First-principles data

tetragonal Hf2Y2GeSi in P4mm was studied in PBEsol, where its mean atomic volume equals 21.9 Å³/atom. tetragonal In2ZnLaAl in I4mm was studied in WC, where its mean atomic volume equals 22.7 Å³/atom. Hf2PdAu in Fm-3m was studied in PET-OMat-S (machine-learned potential), where its mean atomic volume equals 19.0 Å³/atom. Within RS-DDH+SOC, CaTlO6Cl in P312 is found to have a theoretical band gap Eg of 3.25 eV. rhombohedral GaTi2O in R3m was studied in vdW-DF3-opt1, where its mean atomic volume equals 12.6 Å³/atom. Within r2SCAN, Zr2Cu2Si2AsP in P4mm is found to have a lattice constant a of 3.614 Å, a c lattice constant of 9.618 Å, a density of 6.235 g/cm3 and a mean distance to the closest neighbouring atom of 2.535 Å. Within rev-vdW-DF2, CdGeN2 in R3m is found to have a lowest q = 0 optical phonon frequency ν_opt (minus sign if imaginary) of 84.56 cm-1. hexagonal GaAlSc4N2 in P-6m2 (same cell size and shape as Sc4InGaN2) was studied in optB86b-vdW, where its theoretical band gap Eg equals 0.00 eV. rhombohedral Pb2Ge2STe3 in R3m (under biaxial strain of +2.4% in the (0001) plane) was studied in r2SCAN, where its theoretical band gap Eg equals 1.05 eV. Within r2SCAN, rhombohedral In2ZnSiO6 in R3 is found to have an enthalpy of formation of -2.05 eV per atom. ZrMo2N in P4/nmm (on the lattice of ZrNb2N) was studied in HSE06, where its theoretical band gap Eg equals 0.00 eV. orthorhombic GaInSrSe4 in I222 was studied in rMS-RPBEl, where its mean atomic volume equals 29.7 Å³/atom. trigonal AlInScN3 in P3m1 was studied in GW (G0W0@r2SCAN), where its theoretical minimum direct band gap equals 3.616 eV. Within PBEsol, tetragonal AlAg2BS4 in I-4 is found to have a direction-averaged n(0) of 2.654 and a birefringence Δn (ne − no) of -0.102. Within PET-OMat-S (machine-learned potential), hexagonal AgTi4SiN2 in P-6m2 is found to have a C44 of 61.48 GPa, a Poisson's ratio νH in the Hill approximation of 0.293, a polycrystalline P-wave velocity of 6.598 km/s, a speed of sound (shear waves, polycrystal) of 3.571 km/s and a Debye temperature from elastic wave velocities of 503.5 K. RbMgSbBr6 in P312 was studied in PET-OMat-S (machine-learned potential), where its mean atomic volume equals 38.6 Å³/atom.